Computed values

Calculations on the aqueous cleavage of the Ge-O bond of GeH(GeH3)2-OH (a cluster model of germanium) by F⁻ (3 further explicit waters, etchant at 1 mol/L, associative path) with LC-ωPBE-D3(BJ)/SMD//B3LYP-D4 (remark: this method missed its lab check) yield a relative Gibbs energy of the intermediate adduct (25 °C, separated reactants taken as zero) of 54.0 kJ mol⁻¹, a relative Gibbs energy of TS2 at 25 °C (Ge-O cleavage and 2 H transfers, separated reactants set to zero) of 90.4 kJ mol⁻¹ and a ΔG_PC relative to isolated reactants (T = 25 °C) of 82.2 kJ mol⁻¹.
Calculations on the aqueous reaction of water with the GaP model cluster Ga(OH)₂(H₂O)-PH₂ that breaks the Ga–P bond (6 extra explicit H2O, pure water, hydrolysis reaction) with ωB97M-V/C-PCM//B3LYP-D4 (remark: this method missed its lab check; includes the metal's uptake of water; the metal may hold too few waters) yield a Gibbs free energy of the intermediate (bond intact, no new ligand other than water on the metal) relative to the separated reactants at 25 °C of -9.7 kJ mol⁻¹.